Computed values

crystal, system, theory, remark, result
"(La, Li) co-doped SrZrO3 perovskite (1 La and 1 Li on Sr sites per 8 f.u.)", "lowest-energy configuration found, zero stress, space group Pm, pseudocubic axes a ≤ b ≤ c, single-domain response at 0 K and constant strain", r2SCAN+rVV10 with PBEsol's Born charges and ε∞, "not checked against measurements; the cell is polar, so this may be a frozen ferroelectric's response", "relative permittivity ε_r in the a direction from the D–E chord between ±1 MV/cm 36.9; electric-field-induced polarisation at 1 MV/cm along the stiffer of the ±a directions 3.11 μC/cm²; energy storage density at 1 MV/cm along the a axis, in the stiffer sense 1.54 J/cm³; electric-field-induced polarisation at 1 MV/cm along the softer of the ±a directions 3.24 μC/cm²; dielectric energy density under 1 MV/cm applied in the more polarizable sense along a 1.63 J/cm³"
"anatase TiO2:Gd,F (1 Gd replacing Ti, 1 F replacing O, 16-formula-unit cell)", "lowest-energy arrangement found, relaxed stress-free, SG Pm, a ≤ b per the ideal anatase lattice, single domain at 0 K with strain fixed", r2SCAN+rVV10 with PBEsol's Born charges and ε∞, "this method missed its lab check; functionals give different space groups; seems to include a switch that may be irreversible; the cell is polar, so this may be a frozen ferroelectric's response", "relative permittivity ε_r in the b direction from the D–E chord between ±1 MV/cm 92.8; induced dipole moment per unit volume along b at 1 MV/cm (dielectrically stiffer sense) 5.29 μC/cm²; stored energy density ∫E dP from 0 to 1 MV/cm along b, on the stiffer side of the P–E curve 2.60 J/cm³; induced polarization along b at 1 MV/cm for the field polarity with the larger response 10.97 μC/cm²; b-axis energy storage density (ESD) at 1 MV/cm in the softer sense 3.17 J/cm³"
"(Ga + P)-doped rutile TiO2 (16-f.u. cell, Ti sites substituted with 1 Ga and 1 P)", "stress-free P1 phase, most stable arrangement tested, ideal rutile frame with a ≤ b, single-domain state at fixed strain and 0 K", r2SCAN+rVV10 with PBEsol's Born charges and ε∞, "this method missed its lab check; the rutile cell can't hold a distortion that may lower it; the cell is polar, so this may be a frozen ferroelectric's response; undoped rutile TiO2 comes out much too soft", "effective dielectric constant along the c axis over a ±1 MV/cm field range 149; polarization change ΔP from 0 to 1 MV/cm along the stiffer of the ±c directions 11.54 μC/cm²; W_st at 1 MV/cm (along c, stiffer sense) 5.40 J/cm³; dielectric polarization induced by a c-axis bias of 1 MV/cm of the softer polarity 14.60 μC/cm²; stored energy density W at E = 1 MV/cm (E ∥ c, softer sense) 6.43 J/cm³"
rutile TiO2 with 4 interstitial H and 1 Ti vacancy in 16 formula units, "lowest arrangement found, stress-free, space group P1, the ideal rutile cell's axes a ≤ b, single domain at 0 K and fixed strain", DFT (LDA), "the same calculation in r2SCAN+rVV10 missed its lab check; the rutile cell can't hold a distortion that may lower it; the cell is polar, so this may be a frozen ferroelectric's response; undoped rutile TiO2 comes out much too soft", "effective dielectric constant along the c axis over a ±1 MV/cm field range 176; polarization change ΔP from 0 to 1 MV/cm along the stiffer of the ±c directions 15.13 μC/cm²; W_st at 1 MV/cm (along c, stiffer sense) 7.05 J/cm³; dielectric polarization induced by a c-axis bias of 1 MV/cm of the softer polarity 15.79 μC/cm²; stored energy density W at E = 1 MV/cm (E ∥ c, softer sense) 7.45 J/cm³"
Ruddlesden-Popper Sr4Ti3O10 supercell (2 f.u.) containing 1 K on the Sr sublattice and 1 Ta on the Ti sublattice, "minimum-energy arrangement found, unstressed, SG C2, Ruddlesden-Popper parent axes a ≤ b, single domain, T = 0 K, fixed strain", DFT-PBEsol, "the same calculation in r2SCAN+rVV10 missed its lab check; the cell is polar, so this may be a frozen ferroelectric's response", relative permittivity ε_r in the b direction from the D–E chord between ±1 MV/cm 112; electric-field-induced polarisation in the b direction under 1 MV/cm 9.80 μC/cm²; ESD at 1 MV/cm along b 4.48 J/cm³
perovskite SrHfO3 with 2 Nd for Sr and 1 Sr vacancy in 8 formula units, "lowest arrangement found, stress-free, space group Pm, pseudocubic axes a ≤ b ≤ c, single domain at 0 K and fixed strain", r2SCAN+rVV10 with PBEsol's Born charges and ε∞, not checked against measurements, "relative permittivity ε_r in the a direction from the D–E chord between ±1 MV/cm 26.6; electric-field-induced polarisation at 1 MV/cm along the stiffer of the ±a directions 2.25 μC/cm²; energy storage density at 1 MV/cm along the a axis, in the stiffer sense 1.11 J/cm³; electric-field-induced polarisation at 1 MV/cm along the softer of the ±a directions 2.28 μC/cm²; dielectric energy density under 1 MV/cm applied in the more polarizable sense along a 1.14 J/cm³"
perovskite SrZrO3 with 2 Y substituting for Zr and 1 O vacancy per 8 formula units, "lowest-energy configuration found, zero stress, space group Pm, pseudocubic axes a ≤ b ≤ c, single-domain response at 0 K and constant strain", DFT (LDA), "not checked against measurements; the cell is polar, so this may be a frozen ferroelectric's response", relative permittivity ε_r in the a direction from the D–E chord between ±1 MV/cm 38.4; induced polarization along the a axis at E = 1 MV/cm 3.31 μC/cm²; a-axis stored energy density U at 1 MV/cm 1.66 J/cm³
"(Mg, Nb) co-doped BaZrO3 perovskite (1 Mg and 2 Nb on Zr sites per 8 f.u.)", "lowest-energy arrangement among those sampled, no residual stress, space group P4/m, pseudocubic axes a ≤ b ≤ c, single domain, 0 K, constant-strain conditions", r2SCAN+rVV10 with PBEsol's Born charges and ε∞, not checked against measurements; its symmetry isn't settled, relative permittivity ε_r in the a direction from the D–E chord between ±1 MV/cm 62.3; induced polarization along the a axis at E = 1 MV/cm 5.43 μC/cm²; a-axis stored energy density U at 1 MV/cm 2.68 J/cm³
perovskite SrTiO3 with 2 Er substituting for Ti and 1 O vacancy per 8 formula units, "most favorable arrangement found, cell and ions relaxed, space group P1, pseudo-cubic axes with a ≤ b ≤ c, monodomain fixed-strain response at 0 K", DFT (LDA), "the same calculation in r2SCAN+rVV10 missed its lab check; the field probably drives it into or near another form; the cell is polar, so this may be a frozen ferroelectric's response; omits the quantum motion that keeps real SrTiO3 non-polar", "relative permittivity ε_r in the b direction from the D–E chord between ±1 MV/cm 132; induced dipole moment per unit volume along b at 1 MV/cm (dielectrically stiffer sense) 3.56 μC/cm²; stored energy density ∫E dP from 0 to 1 MV/cm along b, on the stiffer side of the P–E curve 1.70 J/cm³; induced polarization along b at 1 MV/cm for the field polarity with the larger response 19.67 μC/cm²; b-axis energy storage density (ESD) at 1 MV/cm in the softer sense 10.52 J/cm³"
Ge-substituted perovskite BaZrO3 (1 Ge on Zr sites per 8 formula units), "T = 0 K, single domain, constant-strain conditions, stress-free C2/m geometry, pseudo-cubic c ≥ b ≥ a", DFT-PBEsol, not checked against measurements; its symmetry isn't settled, effective dielectric constant along the c axis over a ±1 MV/cm field range 54.8; P_c(E_c = 1 MV/cm) − P_c(0) for a field along c 4.76 μC/cm²; energy stored per unit volume in a 1 MV/cm field parallel to c 2.36 J/cm³